| Crystal | Symmetry | Theory | Formation energy [eV/atom] |
|---|---|---|---|
| NiSnGe | Pnma | r2SCAN | -0.09 |
| Na2AgCuCl5 | #36 | r2SCAN+U | -1.24 |